Computed values

crystal & symmetry & system & method & remark & result \\
\hline
wurtzite ZnO & P63mc & K on Zn's site, charge 0, spin 1/2, about Cs symmetry, nucleus: Zn with 4 O at 1.96 to 1.99 Å, 3.34 Å from the atom with the most spin, mean of 2 alike & PBEsol on HSE06 geometries & another electronic state than HSE06's & integrated spin magnetization in the atom's Voronoi volume 0.002 electrons \\
the aqueous cleavage of the Sc-O bond of ScF2(H2O)-OSc(OH)2(H2O) (a cluster model of Sc2O3) by H2O2 (keeping its O-O bond) & - & 3 further explicit waters, etchant at 1 mol/L, a path on which the metal first binds the new group & r²SCAN-D4/SMD//B3LYP-D4 & this method missed its lab check; the metal has fewer neighbors than in many solids, so may react far more easily than its film; the metal may hold too few waters; ωB97M-V's barriers on metals are below measured ones; forms with a further bridge, which can be much lower, were left out & activation free energy at 25 °C (largest rise from the reactants or any earlier minimum) 37.4 kJ mol⁻¹; log₁₀(k$_{TST}$/s⁻¹) per bond (25 °C, [etchant] = 1 M) 6.2 \\
clean W(110) & - & reaction SiH2Cl* → SiH2* + Cl* (further dissociation; following SiH2Cl2 → SiH2Cl* + Cl*; the grafted Si is bonded to three W of the surface), surface cell area 1.13 nm² & rev-vdW-DF2//r²SCAN+rVV10 & not checked against measurements & energy of reaction -0.82 eV \\
indium gallium oxide (amorphous, 1 In per 2 Ga) & - & O atom (bonded to 1 In and 2 Ga at 1.80 to 2.20 Å), non-defective cell, melt-quench realization 4 & r2SCAN & such values missed their lab check; a learned potential made the glass & NQCC C_Q for ¹⁷O 4.87 MHz; EFG asymmetry parameter η 0.30 \\
clean Mo(110) & - & band of the C-H stretch of CH bonded to two C, Mo and Pt (mixed with the C-H stretch of CH bonded to two C and three Mo; one mode per cell) at the reacting site after the step Pt(MeCp)Me3 → Pt(MeCp)Me2* + Me*, 1.1 nm² supercell & r²SCAN+rVV10 & not checked against measurements; other bonds also changed, which the equation doesn't show; the product may have lower forms & integrated IR absorption intensity per cell, polarised along the surface normal 0.3 km/mol \\
gaseous W(CO)5(NH3) & - & name: amminepentacarbonyltungsten & binary-encounter-Bethe (BEB) theory on G0W0 levels//ωB97X-D3(BJ) & not checked against measurements & total EI cross section (50 eV) 23.4 Å²; total EI cross section (70 eV) 25.3 Å²; total EI cross section (100 eV) 25.2 Å²; total EI cross section (200 eV) 20.8 Å²; total EI cross section (500 eV) 12.7 Å²; total EI cross section (1000 eV) 7.80 Å² \\
OH-terminated amorphous SiO$_2$ (4.1 OH nm⁻²) & - & gain peak (mostly the antisymmetric Si-O stretch of O bonded to two Si) in the infrared difference spectrum (after less before, reacting groups only, field normal to the surface, 20 cm-1 line width) of the step O-H* + SiH3(NiPr2) → O-SiH3* + HNiPr2, 1.5 nm² supercell & r²SCAN+rVV10 & such values missed their lab check in r2SCAN+rVV10; one small patch, and a learned potential made the glass; the product may have lower forms & harmonic vibrational frequency 1121 cm⁻¹ \\
Zn_2 on clean Ta-terminated θ-TaN(0001) & - & energetically preferred flat adsorption geometry & PBEsol & - & d$_{min}$(Zn-Zn) in the cluster 2.83 angstrom; d$_{min}$(Ta_surf) 2.62 angstrom; q$_B$(cluster) -0.41 e; total Hirshfeld spin moment of the cluster 0.0 Bohr magnetons; E$_{adh}$ (vs. isolated cluster at its as-adsorbed geometry, positive if bound) 3.96 eV \\
a free-standing (-111) film of 6 cation layers cut from monoclinic (P21/c) ZrO2 & - & bare, doped with 1 Mg for Zr and 1 O vacancy per 44 Å² cell, dopants in the outermost cation layer & one-shot HSE06 on r²SCAN+rVV10 orbitals and geometries & not checked against measurements; the k-mesh can miss a band edge & IP (surface near the dopants) 7.35 eV; VBM depth below the far-side vacuum level 7.59 eV; electron affinity E$_{ea}$ of the film face nearer the dopant atoms 2.26 eV; E$_{EA}$ at the face opposite the dopant side 2.50 eV; calculated band gap (counting any surface states) 5.10 eV \\
reaction Ti(N(CH3)2)4* → Ti(CH3NCH2)(N(CH3)2)3* + H* on Si-terminated C54-TiSi2(111) precovered with 7.7 CH3 per nm² & - & 1.82 nm² surface supercell & RPBE//rev-vdW-DF2 & the surface itself rearranges; the reactant is unbound in this method, so this means little & reaction barrier measured from the adsorbed reactant 2.11 eV \\
alpha-Al$_2$O$_3$ & - & defect pair of an O monovacancy and a Ga substitutional on Al (VO–GaAl), charge +1, spin 1/2, about C1 symmetry, nucleus: O with 3 Al at 1.86 to 1.97 Å and 1 Ga at 1.90 Å, 1.9 Å from the atom with the most spin & r²SCAN on HSE06 geometries & this charge is never the stable one & integrated spin magnetization in the atom's Voronoi volume 0.037 electrons \\
adsorbate-free GaAs(110) & - & etch step *GaCl + HCl(g) → *GaCl-Cl + H (on 1 As), where Cl is shared with Ga (HCl splitting its H-Cl bond; once the site has reacted with 1 HCl), 1.35 nm² supercell & r²SCAN+rVV10 & not checked against measurements; a barrierless path may exist; a higher saddle may lie on the way; a lower path may exist; the molecule first splits at other atoms; the saddle covers only a later part of the step & E$_a$ from the start of the path 1.03 eV; energy of the transition state with respect to the infinitely separated reactants -0.21 eV \\
CeO$_2$(311) slab & Fm$\bar{3}$m & C1-type slab 16.4 Å thick relaxed in 1×1, split between atomic planes 0.82 Å apart, O-terminated on both faces, the Ce lying 0.97 Å below the topmost atom & r2SCAN & the clean faces are a reconstruction, which may need heat to form & outward relaxation relative to the bulk-terminated position 0.09 angstrom; lateral atomic relaxation from the bulk-truncated position 0.24 angstrom; q$_{Bader}$ 2.34 e; minimum Ce-O distance 2.121 angstrom \\
hexagonal 2H-MoTe$_2$ (P63/mmc) with Te sites 2.08% occupied by Sb (5.4×10²⁰ dopants/cm³) & - & neutral dopants periodically arranged in the layered bulk, cell fixed to the undoped r2SCAN+rVV10 one, spin-orbit interaction omitted & r²SCAN on r²SCAN+rVV10 geometries & the same calculation in HSE06 missed its lab check; the mass is rough, as the band is strongly mixed; the sampled k-points may miss some valleys & optical effective mass of the valence-band holes 1.17 m₀; unscreened plasma energy ħω_p 0.797 eV \\
stibnite (Sb$_2$S$_3$) & - & Re substitutional on Sb (ReSb), 4c Wyckoff site, 6 S neighbors, mean distance 2.84 Å & DD-RSH-CAM & this charge state isn't settled & shortest Re–S bond length, q = +5 2.15 angstrom; rhenium displacement from the lattice site in the +5 charge state 0.37 angstrom; shortest Re–S bond length, q = +3 2.37 angstrom; rhenium displacement from the lattice site in the +3 charge state 0.32 angstrom; shortest Re–S bond length, q = +1 2.25 angstrom; rhenium displacement from the lattice site in the +1 charge state 0.47 angstrom \\
4H-SiC & P6$_3$mc & defect pair of a Mg substitutional on Si and a Ga substitutional on Si (MgSi–GaSi), 4H polytype, Si(h) and Si(k) sites, q = 0, S = 3/2, symmetry ~Cs & DD-PBE0 on HSE06 geometries & - & spin population summed over all C atoms 2.73 electrons; spin population summed over all Ga atoms 0.01 electrons; spin population summed over all Mg atoms 0.14 electrons; spin population summed over all Si atoms 0.12 electrons \\